Simulation summary

crystal & symmetry & case & functional & remark & result \\
\hline
dimerized Si(100)-(2×1) with one terminal Si-Cl bond per dimer atom & - & etch step (*Si)2(*SiCl)SiCl + MeOH(g) → (*Si)2(*SiCl)Si(OCH3) + HCl(g) (MeOH replacing Cl), A_cell = 1.18 nm² & r2SCAN+rVV10 & this method missed its lab check on barriers & activation barrier (from the adsorbed state) 0.58 eV; transition-state energy (relative to the separated reactants) 0.38 eV; reverse barrier (from the adsorbed products) 0.35 eV; overall barrier (largest rise from any state to a later one, desorption included) 0.58 eV \\
4H-silicon carbide & P6_3mc & F substituting for C (F(C)), k configuration on the C sublattice, M(q = +2) = 1 μ_B, M(q = +1) = 0 μ_B & HSE06 & one charge is never the lowest (negative U) & mass-weighted displacement ΔQ between the charge states (+2/+1) 3.00 amu^½ Å; largest displacement of an atom between the charge states (+2/+1) 0.35 Å \\